Calculated properties

We ran transition-state theory on rev-vdW-DF2//r2SCAN+rVV10 on tricarbonyl(2,3-dimethylbutadiene)ruthenium adsorbed on a full inhibitor layer of acetic acid (bound by AcOH → C2H3O2* + ½ H2; 7.6 per nm²) on bare Ru(0001) (1.57 nm² cell, gas at 10 Pa) (remark: not checked against measurements; with estimated vibrations) and found that its log10 θ_mol,eq (fractional, non-reactive) at 250 °C is -11.9. When pyrrole adsorbed on bare Mo(110) (1.12 nm² cell, gas at 10 Pa) is calculated with transition-state theory on rev-vdW-DF2//r2SCAN+rVV10 (remark: this method missed its lab check on desorption), the log10 θ_mol,eq (fractional, non-reactive) at 250 °C is 0.0. When Ge2H6 adsorbed on SiOCH, modeled as methylated amorphous SiO2 with 2.8 Si-CH3 and 1.4 OH per nm² (surface cell area 1.45 nm², p = 10 Pa) is calculated with transition-state theory on optB88-vdW//r2SCAN+rVV10 (remark: not checked against measurements; one patch of a glass that a learned potential made; the slab may have a lower form), the log10 θ_mol,eq (fractional, non-reactive) at 250 °C is -6.6. We ran transition-state theory on rev-vdW-DF2//r2SCAN+rVV10 on tetrakis(dimethylamido)hafnium adsorbed on a full inhibitor layer of benzenethiol (bound by PhSH → C6H5S* + ½ H2; 5.4 per nm²), less one molecule per cell, on bare Cu(111) (1.48 nm² cell, gas at 10 Pa) (remark: not checked against measurements; with estimated vibrations) and found that its log10 θ_mol,eq (fractional, non-reactive) at 250 °C is -10.6.